Computed values

* Ga2Ti2TaNbO12 (space group Cmm2): r²SCAN+rVV10 crystal density 6.08 g/cm³, decomposition energy ΔEd (compound minus competing phases) 28 meV per atom, cohesive energy (E_coh) 6.48 eV atom⁻¹